Task: estimate the DFT-r2SCAN result for CrMo3N4 (Pm, monoclinic).
Answer: shear modulus 212 GPa and Young's modulus 521 GPa